Calculated properties

the gas-phase dissociative electron attachment e⁻ + MgPhCl → MgPh + Cl⁻ was studied in r2SCAN-D4//ωB97X-D3(BJ) (remark: not checked against measurements), where its Eth (thermochemical, 0 K) equals 1.21 eV.

Within ωB97M-V//ωB97X-D3(BJ), the gas-phase dissociative ionization e⁻ + BMe2(hfac) → BMe(hfac) + CH3⁺ + 2 e⁻ (hfac: hexafluoroacetylacetonato) (remark: not checked against measurements) is found to have an Eth (thermochemical, 0 K) of 11.42 eV.

Within CCSD(T)//ωB97X-D3(BJ), the formation of the TaCl₄⁺/SiH₃O⁻ ion pair in electron collisions with free TaCl₄(OSiH₃) molecules (remark: not checked against measurements) is found to have an Eth (thermochemical, 0 K) of 8.69 eV.

Within r2SCAN-D4//ωB97X-D3(BJ), the gas-phase ion-pair formation e⁻ + Rh(NMe2)3 → Rh(NMe2)2⁻ + NMe2⁺ (rearranged) + e⁻ (remark: not checked against measurements; a ground state's spin is unsure) is found to have an Eth (thermochemical, 0 K) of 7.54 eV.